{"formula": "otherwise H-passivated (111) surface of Si", "case": "band of the Si-Si stretch of SiH2 bonded to Cl and Si (mixed with the motion of the slab's own bonds; one mode per cell) at the reacting site after the step SiH2Cl2(g) → SiH2Cl* + Cl* (at two neighbouring top atoms (bare Si and bare Si)), lateral cell size 1.2 nm²", "xc": "rev-vdW-DF2", "remark": "not checked against measurements; the product may have lower forms; less sure, as it couples to atoms that were held", "IR intensity per cell with the field normal to the surface [km/mol]": 0.4}
{"formula": "ferroelectric orthorhombic HfO2", "case": "Ti_{Hf}–Si_{Hf} center, charge +1, spin 1/2, about C1 symmetry, nucleus: Ti with 6 O at 1.84 to 2.24 Å, part of the defect, 5.13 Å from the atom with the most spin", "xc": "DD-PBE0 on HSE06 geometries", "remark": "transition-metal guests' couplings missed their lab check; a lower, rearranged state exists; the electron may be partly the host's own", "⁴⁷Ti Fermi contact term a_iso [MHz]": 0.01, "dipolar hyperfine constant T for ⁴⁷Ti (A∥ = a_iso + 2T) [MHz]": -0.04}
{"formula": "acidic Hf–N hydrolysis of HfF3-NHHf(OH)3 (oxidized Hf nitride surface cluster) with H3O⁺(aq)", "case": "hydrolysis reaction, 3 additional explicit waters, etchant concentration 1 mol/L", "xc": "ωB97M-V/SMD//B3LYP-D4", "remark": "this method missed its lab check; includes the metal's uptake of water; the metal may hold too few waters; forms with a further bridge, which can be much lower, were left out", "electronic energy of the pre-reaction complex with respect to the separated reactants [kJ/mol]": -302.9, "electronic barrier to Hf–N bond scission measured from the separated reactants [kJ/mol]": -224.6, "ΔE_elec of the product complex vs. separated reactants [kJ/mol]": -338.5}
{"formula": "α-Al2O3", "sg": "R-3c", "case": "interstitial Pt, net spin 1 μB at charge +1 and 0 μB at charge 0", "xc": "HSE06", "remark": "such energies were too low in their lab check", "vertical photoluminescence energy for electron capture at charge +1 [eV]": 2.14, "vertical photoionisation energy for electron release from charge state 0 [eV]": 6.06, "vertical luminescence energy for valence-band hole capture, initial defect charge 0 [eV]": 2.05, "vertical optical transition energy for hole ionization at q = +1 [eV]": 5.98}
{"formula": "monoclinic ZrO2", "sg": "P21/c", "case": "C_{O}–Al_{Zr} center, charge +2, spin 1/2, on the O site with 3 Zr at a mean 2.09 Å, about C1 symmetry, nucleus: Zr with 7 O at 2.03 to 2.36 Å, 3.41 Å from the atom with the most spin", "xc": "r2SCAN on HSE06 geometries", "remark": "the isotropic part is numerically unsure by about 3 MHz; the isotropic part lacks core polarization; in a test radical the isotropic part was over 25% off the all-electron value", "a_iso(⁹¹Zr) [MHz]": -5.68}
{"formula": "α-cristobalite SiO2(101) with 4.9 single Si-OH groups per nm²", "case": "reaction O-Cu(dmap)* + H2O → O-Cu(OH)* + Hdmap (co-reactant's ligand exchange; following O-H* + Cu(dmap)2 → O-Cu(dmap)* + Hdmap; the grafted Cu is bonded to one O and one OH of the surface; dmap = 1-dimethylamino-2-propoxo), 1.63 nm² slab cell", "xc": "HSE06-D3(BJ)//r2SCAN+rVV10", "remark": "r2SCAN+rVV10 missed its lab check on barriers; the reference surface relaxed to a lower form", "Ea from the adsorbed state [eV]": 0.96, "saddle-point energy relative to the separated reactants [eV]": 0.24, "activation energy of the reverse reaction starting from the adsorbed products [eV]": 0.35, "ΔE‡_overall, largest rise from any state to a subsequent one, desorption step included [eV]": 2.09}
{"formula": "aqueous cleavage of the Ge-O bond in Ge(GeH3)2(OH)-OGeH3 (cluster model of germanium's native oxide) by OH⁻", "case": "3 additional explicit water molecules, 1 M etchant, associative mechanism", "xc": "r2SCAN-D4/SMD//B3LYP-D4", "remark": "this method missed its lab check; the change with temperature is unreliable", "log10(k_Eyring/s⁻¹) per bond at 80 °C with 1 mol/L etchant": 6.2}
{"formula": "reaction ZrI4* + AlH3* → AlH3I* + ZrI3* on D0₂₃-structured ZrAl3(110) with Al termination", "xc": "RPBE//rev-vdW-DF2", "remark": "this method puts whole depositions too far uphill", "ΔE of reaction with adsorbates at infinite separation [eV]": 0.25}
{"formula": "amorphous In-Ga-Zn oxide (In:Ga:Zn = 1:4:1)", "case": "Ga atom (bonded to 5 O; 3.39 Å from the defect) at an O vacancy holding one H (charge +1; as H on metal; the missing O was bonded to 1 In and 2 Ga; nearest metals Ga at 2.1 Å, In at 2.5 Å, Ga at 2.6 Å, Ga at 3.2 Å and Ga at 3.4 Å)", "xc": "LAK on r2SCAN geometries", "remark": "such values missed their lab check; a learned potential made the glass", "⁷¹Ga NMR quadrupolar coupling parameter C_Q [MHz]": 2.9}
{"formula": "GaN", "sg": "P63mc", "case": "recoiling N atom, wurtzite structure, bonded to 4 Ga, 192-atom cell at 0 K, kicked about 3° off [10-10], 59° from pointing at a bonded neighbour, on a line that passes 0.5 Å from the Ga atom 3.7 Å ahead, one trajectory after a recoil of 20.6 eV", "xc": "r2SCAN molecular dynamics", "kinetic energy of the primary knock-on atom at 26.18 fs [eV]": 4.38, "kinetic energy of the primary knock-on atom at 38.98 fs [eV]": 0.77, "kinetic energy of the primary knock-on atom at 59.05 fs [eV]": 1.71, "kinetic energy of the primary knock-on atom at 87.85 fs [eV]": 1.09, "kinetic energy of the primary knock-on atom at 130.68 fs [eV]": 0.02, "kinetic energy of the primary knock-on atom at 195.51 fs [eV]": 0.12}
{"formula": "hydroxylated anatase TiO2(001), with 4.7 terminal OH per nm²", "case": "C atom (in C2H8NOTi; bonded to 3 H and N; one of 2 alike) of the adsorbed product of the step (O)2Ti(NMe2)2* + H2O → (O)2Ti(NMe2)(OH)* + HNMe2 (earlier: Ti(NMe2)4 binds at O-H and loses NMe2 as HNMe2, then the grafted group loses NMe2 as HNMe2 to another O-H), coverage 0.78 per nm²", "xc": "r2SCAN ΔSCF on r2SCAN+rVV10 geometries", "remark": "its lab check passed, but had no case like this; the real surface's full reconstruction is left out; one NMe2 had taken a further hydrogen beforehand, which the equation doesn't show; the product may have lower forms", "C 1s binding energy (referenced to the vacuum level of the adsorbate-free surface, calibrated to one measured line) [eV]": 292.14}
{"formula": "SiBrCH3 adsorbed on the (131) surface of C54-phase TiSi2 with mixed Si/Ti termination (lattice parameters a < b < c)", "xc": "rev-vdW-DF2", "remark": "some starts fell apart, so it may be short-lived", "shortest Si–Ti bond length between adsorbate and surface [angstrom]": 2.40, "shortest silicon-silicon bond from adsorbate to surface [angstrom]": 2.45, "shortest Br–Ti bond length between adsorbate and surface [angstrom]": 2.52, "carbon–hydrogen bond length in the adsorbate [angstrom]": 1.10, "carbon–silicon bond length in the adsorbate [angstrom]": 1.89, "silicon–bromine bond length in the adsorbate [angstrom]": 2.66}